Simulation summary

| Compound | Space group | System | measured | Method | Calculated Eg [eV] |
|---|---|---|---|---|---|
| Cu2ScAlSe4 (copper scandium aluminum selenide) | I-42m, tetragonal | +1% (001) biaxial strain | - | BLYP | 1.05 |
| NiCo2Al3 intermetallic | P4/mmm, tetragonal | - | - | HSE12s | 0.00 |
| silicon ditelluride | I-42d, tetragonal | +0.8% [001] uniaxial strain | - | r2SCANh | 1.83 |
| lead dioxide | I4_1/amd, tetragonal | +1.5% (100) biaxial strain | unstrained PbO2 (β, P42/mnm): optical gap = 1.7 eV | HSE06 hybrid DFT | 0.46 |
| HfPt2Au | P4/mmm | - | - | HSE06 hybrid DFT | 0.00 |
| MoNi3 intermetallic | Pm-3n, cubic | - | - | MS1 | 0.00 |
| Zr2RuVN4 (zirconium ruthenium vanadium nitride) | P3m1, trigonal | - | - | DFT (PBEsol) | 0.00 |
| Br2CdI2Pb | C2/m, monoclinic | strained +3.38% in shear between [010] and [001] | - | GW (G0W0@HSE06) | 4.22 |